When the reaction MoNBr* → MoBr* + N* on Mo/N-terminated β-Mo2N(001) is calculated with rev-vdW-DF2 (remark: the surface itself rearranges), the Mo–N distance in the transition state, breaking bond is 2.80 Å, the magnitude of the imaginary frequency at the transition state in the rigid-slab approximation is 69 1/cm, the Bader charge on the adsorbate in the transition state (net) is -1.07 e and the ZPVE correction to the forward barrier height is -0.04 eV.